Computed values

DFT (PBEsol) predicts that ScNbSi$_{2}$ in Pmn2$_{1}$ (ε$_{biax}$ = +2.4% in the (010) plane) (remark: without LO-TO splitting) has a top zone-centre optical mode of 406 cm⁻¹.

PET-OMAD-S (machine-learned potential) gives TiWMo2Si8 in I-4m2 a bulk modulus B$_{0}$ of 185 GPa.

Experiment gives AgGaS2 (I-42d) a band gap of 2.7 eV. HSE06@PBE predicts that chalcopyrite silver thiogallate in I$\bar{4}$2d has a calculated lowest direct bandgap of 2.147 eV.

DFT (PBE) gives KNbO3 in Amm2 (started as Amm2) an energy relative to the Pm$\bar{3}$m phase of -10.54 meV/atom.